SiO2 on Si(001) (model 2), Si atom (bonded to 4 O at 1.62 to 1.65 Å; 3.9 Å from the defect's centre; 2.3 Å into the amorphous SiO2 from the interface) at interstitial H (charge +1; 5.4 Å into the amorphous SiO2 from the interface) in a stack / PBEsol ΔSCF on HSE06 geometries (remark: atoms' shifts narrowly missed their lab check; one small model of the interface; the frozen core made Si's shifts 12% too large in test molecules; includes this model's interface dipole) / core-level Si 2p binding-energy shift (relative to the mean line inside the Si without the defect) 4.66 eV / initial-state part of the Si 2p shift (relative to the mean line inside the Si without the defect) 2.58 eV / final-state (screening) part of the Si 2p shift (relative to the mean line inside the Si without the defect) 2.08 eV